Calculated properties

compound  space group  system  functional  remark  result
Ge2CO2  I-4m2  atomically thin sheet, 4L  LAK  -  ionisation energy 8.0 eV
SiGe3H  -  sheet  LDA  -  EA 4.2 eV
CsI  Fm-3m  (110)-oriented surface, 11.1 Å thick film  PBE  -  average nearest-neighbor distance 3.803 angstrom; film thickness (nucleus to nucleus) 8.219 angstrom; minimum interatomic distance 3.790 angstrom
MnAlGe  -  (001) film, about 12 Å thick, with Ga for the outermost Al  PBEsol  -  electron work function 4.8 eV
TiN  -  (001)-oriented surface, 12.7 Å thick film  PBEsol  -  density of states within about 0.2 eV of the Fermi energy 0.367 states/eV per atom
ordered Hf0.25Zr0.75PtGe  P-43m  -  PET-OMat-S (machine-learned potential)  -  K_0 142 GPa
InBiSe3  C2/m  -  PET-OMat-S+D3(BJ) (machine-learned potential)  -  heat of formation -0.4 eV atom⁻¹
NiCoFe2  P4/mmm  (110)-oriented surface, 4.1 Å thick film  revPBE  doubtful: it includes the strain energy of another functional's geometry  E_surf 2.0 J/m2